When tellurium(IV) oxide (Pmc21) is calculated with r2SCAN+SOC, the valence spin splitting is 13 meV, the conduction spin splitting is 0.00 meV and the conduction spin splitting coefficient α is 0.11 eV Å.